Calculated properties

Task: estimate the r2SCAN+rVV10 result for a single Ni adatom at an A step (with a square microfacet) of Os(0001) (remark: this method missed its lab check on metal adatoms).
Answer: adsorption energy at the step foot, relative to the free atom (negative = bound) -5.396 eV

Task: estimate the PBEsol result for one adsorbed antimony atom at a step with a triangular microfacet (B type) on the (111) surface of iridium (remark: not checked against measurements).
Answer: adsorption energy at the step foot, relative to the free atom (negative = bound) -5.693 eV

Q: What does RPBE give for a single Zn adatom at a square-microfacet (A-type) step on the Ag(111) surface (remark: the same calculation in r2SCAN+rVV10 missed its lab check on metal adatoms)?
A: The adsorption energy at the step foot, relative to the free atom (negative = bound) is -0.746 eV.

Q: What does r2SCAN+rVV10 give for a single ruthenium adatom at the Ni-substituted A step (square microfacet) of Ru(0001), Ni in every third edge site (remark: this method missed its lab check on metal adatoms; functionals disagree on its spin; the slab's magnetism may be an artefact; the added element's arrangement is assumed)?
A: The adsorption energy at the step foot, relative to the free atom (negative = bound) is -6.308 eV.

Task: estimate the RPBE result for a single W adatom at a close-packed step of Rh(100) (remark: the same calculation in r2SCAN+rVV10 missed its lab check on metal adatoms; the adatom is metastable, as it's lower once it enters or rearranges the surface).
Answer: adsorption energy at the step foot, relative to the free atom (negative = bound) -7.237 eV

Q: What does RPBE give for one adsorbed tantalum atom at a step with a triangular microfacet (B type) on the (111) surface of palladium (remark: the same calculation in r2SCAN+rVV10 missed its lab check on metal adatoms; the adatom is metastable, as it's lower once it enters or rearranges the surface; the slab's magnetism may be an artefact)?
A: The adsorption energy at the step foot, relative to the free atom (negative = bound) is -8.023 eV.